DFT results

GaAlBi2 (Pmm2, #25) / PET-OMAD-S (machine-learned potential) / isotropic shear modulus μ (Hill approximation) 19.36 GPa / isotropic Young's modulus in the Voigt–Reuss–Hill (VRH) scheme 50.22 GPa / ν_H 0.297 / isotropic aggregate V_P 3.164 km s⁻¹ / aggregate shear-wave velocity V_S 1.700 km s⁻¹ / Debye temperature Θ_D from the average sound velocity 178.2 K
BiTeS (C2/m, #12), -1% biaxial strain in the (001) plane / DFT (PBEsol) / maximum first-shell S–neighbour separation r_max 2.938 angstrom / out-of-plane strain normal to (001) 0.043 %
In5Ga3S8 (Pm, #6) / DFT (PBEsol) (remark: doubtful) / m_e* 0.26 m_e
IrAsTe (Pca21, #29), -2.25% uniaxial strain along [010], other dimensions held / HSE06 hybrid DFT / onset energy of strong light absorption (abs. coeff. 10/μm) 2.509 eV / reflectance R at λ = 589 nm 38.81 % / index of refraction n for 589 nm light 4.303 / imaginary part of the refractive index at 589 nm 0.073 / index of refraction n for 193 nm light 2.123 / imaginary part of the refractive index at 193 nm 2.610